We ran MACE-MPA-0 (machine-learned potential) on CrFeCoSi in F-43m and found that its volume is 10.9 Å³/atom. We ran r²SCAN on Ca2BiI in R-3m and found that its volume is 36.0 Å³/atom.